We ran r2SCAN on Zr2SiC (P63/mmc) (+1% biaxial strain in the (0001) plane) and found that its volume is 16.4 Å³/atom.